When SiCl₂F on the Mo/Si-terminated (110) surface of tetragonal MoSi₂ is calculated with rev-vdW-DF2, the net Bader charge on the adsorbate is -0.64 e, the work function change on adsorption (one adsorbate per 1.25 nm²) is 0.56 eV and the highest harmonic wavenumber of the adsorbate is 830 cm-1. We ran rev-vdW-DF2 on CHC(CH)N on Mo(111) and found that its net Bader charge on the adsorbate is -2.24 e, its work function change on adsorption (one adsorbate per 1.2 nm²) is -0.13 eV and its highest harmonic wavenumber of the adsorbate is 2999 cm-1. When CHCHC adsorbed on the (131) surface of C54-phase TiSi₂ with mixed Si/Ti termination (lattice parameters a < b < c) is calculated with rev-vdW-DF2, the net Bader charge on the adsorbate is -2.33 e, the work function change on adsorption (one adsorbate per 1.11 nm²) is -0.03 eV and the highest harmonic wavenumber of the adsorbate is 3016 cm-1. We ran r²SCAN+rVV10 on 1,3-dimethylimidazol-2-ylidene adsorbed on amorphous SiO2 with 4.1 Si-CH3 per nm² (coverage 0.69 per nm², intact) (remark: one small patch, and a learned potential made the glass) and found that its net Bader charge on the adsorbate is 0.08 e and its vacuum level shift on adsorption is -0.72 eV.